[DFT (PBEsol)] ZrTa₄C₅ (I4/mmm), neutral Zr vacancy defect (VZr), calculated in a cell of 50 atoms: average DOS within approximately ±0.4 eV of the Fermi level = 0.288 states/eV per atom
[HSEsol] Pd₇Au (Fm3̄m), Cu-for-Pd substitution (CuPd) (next to 2 Au and 10 Pd), 1-in-28 replacement: average DOS within approximately ±0.4 eV of the Fermi level = 1.054 states/eV per atom